Within HSE, Si_O (next to 4 Ca) in cubic pyrochlore Ca2Ta2O7 (1 in 28) is found to have a ΔE_sub of 10.41 eV.